Computed values

Compound	Symmetry	Case	Method	Remark	Separation between the rhenium atom and each of its 3 nearest nitrogen atoms [Å]	k_stretch(Re–N) for the 3 nearest N atoms [eV/Å²]	4th shortest Re–N interatomic distance [Å]	Bond-stretching force constant k between Re and its 4th closest N atom [eV/Å²]
wurtzite GaN	P63mc	Re on Ga's site, charge +2, 2 unpaired electrons	DFT-PBEsol	from a small supercell, whose images affect the defect strongly	1.92	16.3	1.95	15.1